Calculated properties

At the HSE06 level, interstitial H near SiO2-covered polar faces of Al0.25Ga0.75N (2.4 Å from interface 2 into the amorphous SiO2, N-polar (000-1) Al0.25Ga0.75N/SiO2, 1 O neighbours in charge state +1, 1 Ga in charge state -1, Fermi level at the valence-band maximum of Al0.25Ga0.75N, referenced to H2 molecules) (remark: one site in one model; not checked against measurements) shows a formation energy (charge +1) of -2.83 eV. According to PBEsol at r2SCAN's lattice, the vacancy–hydrogen complex (v_O–H_i) in wurtzite beryllium oxide (space group P63mc) (+1 charge state, C_3v configuration) (remark: the H fills the vacancy) has a mean distance from H to 3 Be neighbours (for the defect's H) of 1.775 Å. According to RPBE ΔSCF on r2SCAN+rVV10 geometries, an N atom (bonded to N, and to 3 Al of the surface) of intact adsorbed N2O on bare Al(111) slab (adsorption density 0.91 nm⁻²) (remark: not checked against measurements; at best metastable, as a reacted form is lower) has a core-level N 1s binding-energy shift (relative to N bonded to N in gaseous N2O, after adding the adsorbate-free surface's work function) of -6.36 eV. At the r2SCAN with semicore states level, an O atom (bonded to 2 Ga and 1 Zn at 1.85 to 1.99 Å) in amorphous Ga-Zn mixed oxide with a molar Ga-to-Zn ratio of 1:1 (non-defective cell, melt-quench realization 6) (remark: such values missed their lab check; a learned potential made the glass) shows a quadrupole coupling C_Q of ¹⁷O of 4.75 MHz. At the HSE06 (relaxed in HSE06) level, the fluorine-on-oxygen substitutional defect in amorphous indium-gallium-zinc oxide (In:Ga:Zn molar ratio of 4:2:3) (O site, original bond lengths Ga–O 1.88 Å, Zn–O 2.05 and 2.06 Å, In–O 2.41 Å) (remark: a learned potential made the glass; not checked against measurements; one site in one model) shows a Fermi level, counted upwards from the conduction band minimum, at which the ion takes two electrons and parts into a neutral O vacancy and a distant ion (charge +1) of 0.58 eV. At the r2SCAN level, amorphous W64B20N16 with one added Au atom (relaxed from the largest voids, site-averaged) (remark: a learned potential made the glass) shows a Bader charge of Au (at the easiest hop's saddle) of -0.67 e, a Bader volume of Au (at the easiest hop's saddle) of 18.4 Å³, a magnetic moment of Au (at the easiest hop's saddle) of 0 μB and a distance from Au to its nearest atom (at the easiest hop's saddle) of 2.34 Å. According to PBEsol ΔSCF on r2SCAN+rVV10 geometries, a Co atom (in C3CoO3; bonded to 3 C, and to 2 Si and Ti of the surface) of reacted Co(CO)3(NO) (split into C3CoO3 (on Si and Ti), N (on Si and Ti) and O (on Si and Ti)) on clean (001) face of TiSi2 in the C54 structure (adsorption density 0.64 nm⁻²) (remark: not checked against measurements; the thin slab distorts; the surface is metastable, as it has a lower form; other products may be lower; less sure for a transition metal in a compound) has a core-level Co 2p3/2 binding-energy shift (relative to Co bonded to N and 3 C in gaseous Co(CO)3(NO), after adding the adsorbate-free surface's work function) of -3.89 eV. According to r2SCAN, an O atom (bonded to 3 Ga; 2.64 Å from the defect) at an O vacancy holding one H (charge +1; as H on metal; the missing O was bonded to 3 Ga; nearest metals Ga at 1.9 Å, Ga at 2.0 Å, Ga at 2.4 Å, Ga at 2.8 Å and Ga at 3.6 Å) in a-Ga2O3 (remark: such values missed their lab check; a learned potential made the glass) has a quadrupole coupling C_Q of ¹⁷O of 5.88 MHz and a field-gradient asymmetry η of 0.34. At the r2SCAN level, an iron atom occupying a nickel lattice site (Fe_Ni) in trinickel silicide (space group Pm-3m) (remark: not checked against measurements) shows a solution energy (against bulk Fe and bulk Ni) of 0.54 eV. According to r2SCAN ΔSCF on r2SCAN+rVV10 geometries, a surface Si atom (bonded to Si and 2 Ge, and to Cl of the adsorbate; 0.7 Å below the adsorbate-free surface's top heavy atom) beside intact adsorbed HfCl4 on bare Si0.5Ge0.5(100), with buckled dimers (p(2×2)) (coverage 0.82 per nm²) (remark: its lab check passed, but had no case like this; one random arrangement of the alloy) has a core-level Si 2p3/2 binding energy (from the vacuum level of the adsorbate-free surface, calibrated to one measured line) of 104.88 eV, a core-level Si 2p3/2 binding-energy shift (relative to the substrate's own line) of 0.67 eV, an initial-state part of the Si 2p3/2 shift (relative to the substrate's own line) of 0.60 eV and a final-state (screening) part of the Si 2p3/2 shift (relative to the substrate's own line) of 0.07 eV. According to LDA on r2SCAN+rVV10 geometries, an unsupported w-ZnO(10-10) film (P6_3mc, 6 cation layers) (2×1 cell, bare, Ga–N codoped (1 Ga for Zn, 1 N for O) per 34 Å² cell, dopants in the middle layers) (remark: not checked against measurements) has a solution energy (taking up β-Ga2O3 and NH3 and giving off wurtzite ZnO and H2O) of 1.444 eV per Ga and a magnitude of the change on doping in the vacuum-level step of 0.39 eV. At the r2SCAN level, an interstitial Sc atom in porous organosilicate glass (SiCOH) with two methyls per three Si atoms (+1 charge state, Fermi level at the middle of the gap, averaged over supercells using the most stable site in each) (remark: not checked against measurements; the glass is a bond-switching model) shows a solution energy (against bulk Sc) of -0.48 eV and a solution energy (against a free Sc atom) of -4.49 eV. According to transition-state theory on HSE06-D3(BJ)//r2SCAN+rVV10, the reaction NH3 → NH2* + H* (dissociative adsorption) on bare monoclinic HfO2(-111) (1.31 nm² cell) (remark: r2SCAN+rVV10 missed its lab check on barriers) has a log10 of the rate constant of crossing the barrier in s⁻¹ (from the adsorbed state, 100 °C) of 4.8, a log10 of the rate constant of crossing the barrier in s⁻¹ (from the adsorbed state, 200 °C) of 6.3, a log10 of the rate constant of crossing the barrier in s⁻¹ (from the adsorbed state, 300 °C) of 7.3 and a log10 of the rate constant of crossing the barrier in s⁻¹ (from the adsorbed state, 400 °C) of 8.1. At the r2SCAN+rVV10//rev-vdW-DF2 level, dissociation of adsorbed AlCl3 into AlCl2* and Cl* on the Al/Co-terminated (110) surface of CoAl at a Cl precoverage of 6.6 nm⁻² (in-plane cell area 0.91 nm²) (remark: the same calculation in rev-vdW-DF2 missed its lab check on clean surfaces' barriers; the energy of spin polarization is rev-vdW-DF2's; the layer rearranges into a higher form than its reference, and a lower one may exist; an adsorbed state may be short-lived; the saddle has no imaginary mode on a rigid slab; the slab's lower magnetic state isn't used) shows an activation barrier from the adsorbed reactant of 0.75 eV. According to LAK on r2SCAN geometries, AlN (P63mc) with Sn on 6.25% of the Al sites (3.0×10²¹ cm⁻³) (periodic array of neutral dopants, at the undoped r2SCAN lattice, no spin-orbit coupling) (remark: not checked against measurements) has a calculated mean energy of the majority-spin Sn s level in the gap (above the valence band edge) of 3.88 eV, a calculated bottom of the majority-spin Sn s level in the gap (above the valence band edge) of 3.28 eV, a calculated top of the majority-spin Sn s level in the gap (above the valence band edge) of 4.15 eV, a filling of the majority-spin Sn s level in the gap of 100 % and a share on Sn of the majority-spin Sn s level in the gap of 32 %. According to G0W0@ωB97X-D3(BJ)//ωB97X-D3(BJ), gaseous Co(CO)3(NO) (name: tricarbonyl(nitrosyl)cobalt) (remark: not checked against measurements; spin-contaminated) has a binding energy of occupied level 1 (counted from the highest, with levels of like energy grouped) of 8.4 eV, a binding energy of occupied level 2 (counted from the highest, with levels of like energy grouped) of 8.6 eV, a binding energy of occupied level 3 (counted from the highest, with levels of like energy grouped) of 9.1 eV, a binding energy of occupied level 4 (counted from the highest, with levels of like energy grouped) of 9.3 eV, a binding energy of occupied level 5 (counted from the highest, with levels of like energy grouped) of 10.2 eV and a binding energy of occupied level 6 (counted from the highest, with levels of like energy grouped) of 15.1 eV. At the r2SCAN level, the 14 O atoms (those within 4 Å of the defect) at interstitial H (charge -1; as H on metal; nearest metals In at 1.9 Å, In at 2.0 Å, Ga at 3.2 Å, Ga at 3.2 Å and In at 3.5 Å) in amorphous In-Ga oxide (In:Ga = 1:2) (remark: not checked against measurements; a learned potential made the glass; usually not the lowest form at this charge; includes a lasting rearrangement of the glass; without the cell's charged background, about 0.2 eV higher per unit of positive charge) shows a mean initial-state O 1s binding-energy shift (relative to the same atoms without the defect) of 0.09 eV. At the RPBE on rescaled r2SCAN geometries level, a freestanding nanowire (growth direction [110], diameter 0.42 nm) of tantalum nitride (space group Fm-3m) (4-atom Ta2N2 repeat unit) (remark: another spin state competes) shows a density of states at the Fermi level of 0.405 states/(eV atom). According to HSE06, the complex formed by a vanadium atom occupying a silicon lattice site and a hydrogen interstitial defect in 4H-silicon carbide (most stable configuration of each charge state) (remark: not checked against measurements) has a change in formation energy at a hydrostatic volume change of -1.5% (charge +1, Fermi level at the valence band top) of 155 meV, a change in formation energy at a hydrostatic volume change of +1.5% (charge +1, Fermi level at the valence band top) of -156 meV, a change in formation energy at -2% biaxial strain in the (001) plane (charge +1, Fermi level at the valence band top) of 553 meV, a change in formation energy at +2% biaxial strain in the (001) plane (charge +1, Fermi level at the valence band top) of -346 meV, a change in formation energy at -1% strain under uniaxial stress along [100] in the most favourable orientation (charge +1, Fermi level at the valence band top) of 152 meV and a change in formation energy at +1% strain under uniaxial stress along [100] in the most favourable orientation (charge +1, Fermi level at the valence band top) of -61 meV. At the RPBE//rev-vdW-DF2 level, AlCpI2 adsorbed on Al/Cu-terminated θ-CuAl2(101) (remark: the same calculation in rev-vdW-DF2 missed its lab check) shows an adsorption energy (negative if bound) of -0.60 eV and a formation energy (against Al(s), CH4(g), HI(g) and H2(g)) of 4.02 eV. According to r2SCAN+rVV10, OH on S's site in free-standing monolayer GeS (puckered) (remark: such values missed their lab check) has a transition level above valence band (+1/0) of 0.89 eV, a transition level below conduction band (+1/0) of 1.09 eV, a transition level relative to the vacuum level (+1/0) of -4.44 eV, a transition level above valence band (0/-1) of 1.36 eV, a transition level below conduction band (0/-1) of 0.62 eV and a transition level relative to the vacuum level (0/-1) of -3.98 eV. According to HSE06, the magnesium–vacancy complex (Mg_Hf–v_O) in ordered Hf0.5Zr0.5O2 (space group Pc) (polar orthorhombic phase, Hf and Zr in alternate (001) planes, charge +1, spin 1/2, on the O site with 2 Hf and 1 Zr at a mean 2.11 Å, about C1 symmetry, nucleus: Zr with 7 O at 2.10 to 2.22 Å, 2.15 Å from the atom with the most spin) (remark: this charge is never the stable one; the isotropic part is numerically unsure by about 3 MHz; the isotropic part lacks core polarization) has an isotropic ⁹¹Zr hyperfine coupling a of 12.8 MHz. At the HSE06 on r2SCAN geometries level, a Zn atom (bonded to 4 O; 3.26 Å from the defect) at an O vacancy holding one H (charge -1; as H on metal; the missing O was bonded to 1 In and 2 Zn; nearest metals Zn at 1.2 Å, In at 1.8 Å, Zn at 2.0 Å, Zn at 3.2 Å and Zn at 3.3 Å) in amorphous multicomponent oxide with In, Ga and Zn cations in a mole ratio of 2:1:3 (remark: such values missed their lab check; a learned potential made the glass; it may ionize in a larger cell; metals trap two of the electrons, and in HSE06 such forms are almost never as stable as charge +1) shows a quadrupole coupling C_Q of ⁶⁷Zn of -30.5 MHz. According to LAK on r2SCAN geometries, a Ga atom (with a share of the trapped electrons; neighbours O at 1.90, 1.91 and 1.96 Å; nearest metal Zn at 2.47 Å; 1.47 Å from the defect) at an O vacancy holding one H (charge -1; as H on metal; the missing O was bonded to 1 In, 1 Ga and 1 Zn; nearest metals Ga at 1.5 Å, Zn at 1.7 Å, In at 2.3 Å, Zn at 3.0 Å and Zn at 3.3 Å) in low-density amorphous structure of InGaZnO4 at 5.24 grams per cubic centimetre (remark: such values missed their lab check; a learned potential made the glass; it may ionize in a larger cell; metals trap two of the electrons, and in HSE06 such forms are almost never as stable as charge +1; the sign means little, as η is near 1) has a quadrupole coupling C_Q of ⁷¹Ga of 26.9 MHz and a field-gradient asymmetry η of 1. At the r2SCAN+rVV10 level, the reaction Ni(THF)* + THF(g) → Ni(THF)2* at the added Ni atom (originally bonded to 4 Cl) on NiCl2(10-14) with one added NiCl2 unit (1.44 nm² cell) (remark: not checked against measurements) shows a reaction energy of the ligand's uptake of -1.21 eV. At the HSE06 level, interstitial Pd in YAG (Y3Al5O12) (space group Ia-3d) (remark: a lower state may be missing; less sure for a partly filled d or f shell; the host's gap may be too narrow; this method missed its lab check) shows a transition level above valence band (+3/+2) of 0.74 eV, a transition level below conduction band (+3/+2) of 5.54 eV, a transition level above valence band (+2/+1) of 2.60 eV, a transition level below conduction band (+2/+1) of 3.68 eV, a transition level above valence band (+1/0) of 3.37 eV and a transition level below conduction band (+1/0) of 2.92 eV. According to optB88-vdW//rev-vdW-DF2, bond scission in cyclo[CH(SiI3)CHCHCHCH]* giving (Cp)* and SiI3* on the Si-terminated (210) facet of HfSi (cell edges b < c < a) (remark: not checked against measurements; an adsorbate has partly split) has a reaction energy (each species adsorbed separately) of -1.54 eV. According to r2SCAN+rVV10, a free-standing (001) slab of polar orthorhombic (Pca21) Hf0.5Zr0.5O2 with 6 cation layers (polar axis c, Hf and Zr in alternate planes, 1×2 cell, with 2 × (OH⁻ added on the positive face and H⁺ added on the negative face), doped with 1 Ta for Hf and 1 N for O per 53 Å² cell, dopants in the middle layers) (remark: not checked against measurements) has a mean change on doping in the bond vectors of cation layer 1 (counted from the polarization's positive face) of 0.01 Å, a mean change on doping in the bond vectors of cation layer 2 (counted from the polarization's positive face) of 0.02 Å, a mean change on doping in the bond vectors of cation layer 3 (counted from the polarization's positive face) of 0.04 Å, a mean change on doping in the bond vectors of cation layer 4 (counted from the polarization's positive face) of 0.09 Å, a mean change on doping in the bond vectors of cation layer 5 (counted from the polarization's positive face) of 0.06 Å and a mean change on doping in the bond vectors of cation layer 6 (counted from the polarization's positive face) of 0.04 Å. According to RPBE on r2SCAN geometries, Ag_Zr substitutional defect in amorphous Zr41Si11N48 (arithmetic mean over sites) (remark: not checked against measurements; a learned potential made the glass; some hops don't start from their lowest state; other atoms move most in some hops; sites were chosen for an easy hop of the host's atom) has a barrier to hop into a neighbouring Zr vacancy of 0.19 eV. According to RPBE//rev-vdW-DF2, the reaction SiHCl3* → SiHCl2* + Cl* on Si-terminated IrSi(011) (axes b < a < c) precovered with 5.1 F per nm² (1.57 nm² cell) (remark: the saddle has no imaginary mode on a rigid slab; the saddle is mainly another motion than the bond's breaking) has a reverse activation barrier from the separately adsorbed products of 1.37 eV and an energy of the transition state relative to the gas-phase reactant of 2.04 eV. At the HSE06//r2SCAN+rVV10 level, initially bare rutile SnO2(110), after replacing 7.0 O per nm² by 2 Br each (1.29 nm² cell) (remark: a rebuilt layer, which a real surface needn't reach; sensitive to the slab's thickness) shows a highest occupied level of the slab's upper half (relative to vacuum) of -7.78 eV and a lowest unoccupied level of the slab's upper half (relative to vacuum) of -5.42 eV. According to harmonic transition-state theory on rev-vdW-DF2, the dissociation of adsorbed AlI3 into adsorbed AlI2 and I on Al/Rh-terminated RhAl(110) at a preadsorbed Rh coverage of 15.8 nm⁻² (in-plane cell area 1.01 nm²) (remark: this method missed its lab check on clean surfaces' barriers; the surface itself rearranges; may be too fast, as any rise to the separated fragments isn't counted) has a log10 of the reaction probability per collision from the gas (300 °C) of 0.0.